| Compound | System | Theory | Remark | Result |
|---|---|---|---|---|
| the reaction NH3* + O* → NH2* + OH* on Ir(111) precovered with 7.8 O per nm² | 1.03 nm² cell | rev-vdW-DF2 | - | N-H bond length in the transition state (breaking bond) 1.39 Å; hydrogen-oxygen distance in the activated complex (bond being formed) 1.14 Å; magnitude of the imaginary frequency at the transition state in the rigid-slab approximation 633 cm⁻¹; Q$_{ads}$^TS (Bader, net) -0.52 e; zero-point energy correction to the forward activation energy -0.17 eV |
| surface reaction NH$_{3}$_ads + Cl_ads → NH$_{2}$_ads + HCl_ads on Al-terminated RuAl(100) | - | rev-vdW-DF2 | - | N-H bond length in the transition state (breaking bond) 1.97 Å; hydrogen-chlorine distance in the activated complex (bond being formed) 1.34 Å; magnitude of the imaginary frequency at the transition state in the rigid-slab approximation 161 cm⁻¹; Q$_{ads}$^TS (Bader, net) -0.90 e; zero-point energy correction to the forward activation energy -0.15 eV |
| N$_{2}$H$_{4}$* → NH$_{2}$NH* + H* on Ru(0001) precovered with 5.9 NH/nm² | 1.02 nm² cell | rev-vdW-DF2 | - | N-H bond length in the transition state (breaking bond) 1.50 Å; magnitude of the imaginary frequency at the transition state in the rigid-slab approximation 868 cm⁻¹; Q$_{ads}$^TS (Bader, net) -0.18 e; zero-point energy correction to the forward activation energy -0.23 eV |
| the reaction CHNH2* → CHNH* + H* on Mo/Si-terminated tetragonal MoSi2(110) | - | rev-vdW-DF2 | - | N-H bond length in the transition state (breaking bond) 1.41 Å; magnitude of the imaginary frequency at the transition state in the rigid-slab approximation 1231 cm⁻¹; Q$_{ads}$^TS (Bader, net) -1.50 e; zero-point energy correction to the forward activation energy -0.19 eV |
| loss of one H atom from adsorbed CNH$_{2}$ to the W(110) surface, leaving CNH* and H* | - | rev-vdW-DF2 | - | N-H bond length in the transition state (breaking bond) 1.41 Å; magnitude of the imaginary frequency at the transition state in the rigid-slab approximation 1418 cm⁻¹; Q$_{ads}$^TS (Bader, net) -1.03 e; zero-point energy correction to the forward activation energy -0.24 eV |
| CH$_{2}$NH(ads) → CH$_{2}$N(ads) + H(ads) on Si-terminated NbSi$_{2}$(10-12) | - | rev-vdW-DF2 | the surface itself rearranges | N-H bond length in the transition state (breaking bond) 1.46 Å; magnitude of the imaginary frequency at the transition state in the rigid-slab approximation 1318 cm⁻¹; Q$_{ads}$^TS (Bader, net) -1.30 e; zero-point energy correction to the forward activation energy -0.19 eV |
| reaction Mo((CH3)3CNH)((CH3)3CN)(NH3)* → Mo((CH3)3CNH)((CH3)3CN)(NH2)* + H* on Mo/N-terminated β-Mo2N(001) | - | rev-vdW-DF2 | the program warned about an electronic state; the barrier may be too low, as DFT didn't follow the whole path | N-H bond length in the transition state (breaking bond) 1.44 Å; magnitude of the imaginary frequency at the transition state in the rigid-slab approximation 1133 cm⁻¹; Q$_{ads}$^TS (Bader, net) -0.58 e; zero-point energy correction to the forward activation energy -0.17 eV |
| loss of one H atom from adsorbed N$_{2}$H$_{4}$ to the Mo(111) surface, leaving NH$_{2}$NH* and H* | - | rev-vdW-DF2 | - | N-H bond length in the transition state (breaking bond) 1.32 Å; magnitude of the imaginary frequency at the transition state in the rigid-slab approximation 1247 cm⁻¹; Q$_{ads}$^TS (Bader, net) -0.36 e; zero-point energy correction to the forward activation energy -0.18 eV |
| CH$_{2}$NH(a) → CH$_{2}$N(a) + H(a) on the Si-terminated (111) face of TiSi$_{2}$, Strukturbericht C54 | - | rev-vdW-DF2 | - | N-H bond length in the transition state (breaking bond) 1.57 Å; magnitude of the imaginary frequency at the transition state in the rigid-slab approximation 1099 cm⁻¹; Q$_{ads}$^TS (Bader, net) -1.51 e; zero-point energy correction to the forward activation energy -0.20 eV |
| CH$_{2}$NH(ads) → CH$_{2}$N(ads) + H(ads) on Si-terminated TaSi$_{2}$(10-12) | - | rev-vdW-DF2 | the surface itself rearranges | N-H bond length in the transition state (breaking bond) 1.46 Å; magnitude of the imaginary frequency at the transition state in the rigid-slab approximation 1334 cm⁻¹; Q$_{ads}$^TS (Bader, net) -1.36 e; zero-point energy correction to the forward activation energy -0.19 eV |
| elementary step NH$_{3}$* → NH$_{2}$* + H* on the Si-terminated (210) surface of HfSi (cell with b < c < a) | - | rev-vdW-DF2 | - | N-H bond length in the transition state (breaking bond) 1.52 Å; magnitude of the imaginary frequency at the transition state in the rigid-slab approximation 1225 cm⁻¹; Q$_{ads}$^TS (Bader, net) -0.52 e; zero-point energy correction to the forward activation energy -0.21 eV |
| loss of one H atom from adsorbed CNH to the Co(0001) surface, leaving CN* and H* | - | rev-vdW-DF2 | - | N-H bond length in the transition state (breaking bond) 1.36 Å; magnitude of the imaginary frequency at the transition state in the rigid-slab approximation 1157 cm⁻¹; Q$_{ads}$^TS (Bader, net) -0.69 e; zero-point energy correction to the forward activation energy -0.14 eV |
| surface reaction NH$_{2}$NH(a) → NHNH(a) + H(a) on the N termination of ε-TaN(10-11) | - | rev-vdW-DF2 | - | N-H bond length in the transition state (breaking bond) 1.30 Å; magnitude of the imaginary frequency at the transition state in the rigid-slab approximation 1413 cm⁻¹; Q$_{ads}$^TS (Bader, net) -0.57 e; zero-point energy correction to the forward activation energy -0.17 eV |
| the reaction CH3C(NH)NH2* → CH3C(N)NH2* + H* on Al/Co-terminated CoAl(110) | - | rev-vdW-DF2 | - | N-H bond length in the transition state (breaking bond) 1.35 Å; magnitude of the imaginary frequency at the transition state in the rigid-slab approximation 975 cm⁻¹; Q$_{ads}$^TS (Bader, net) -1.04 e; zero-point energy correction to the forward activation energy -0.19 eV |
| scission of CHNH* into HCN* and H* on the (011) face of IrSi terminated by Si (axes b < a < c) | - | rev-vdW-DF2 | - | N-H bond length in the transition state (breaking bond) 1.37 Å; magnitude of the imaginary frequency at the transition state in the rigid-slab approximation 1364 cm⁻¹; Q$_{ads}$^TS (Bader, net) -0.77 e; zero-point energy correction to the forward activation energy -0.21 eV |
| *Hf(NH)Cl$_{3}$ → *HfNCl$_{3}$ + *H on the Hf/N-terminated HfN(100) facet | - | rev-vdW-DF2 | the program warned about an electronic state | N-H bond length in the transition state (breaking bond) 1.56 Å; magnitude of the imaginary frequency at the transition state in the rigid-slab approximation 1376 cm⁻¹; Q$_{ads}$^TS (Bader, net) -1.53 e; zero-point energy correction to the forward activation energy -0.14 eV |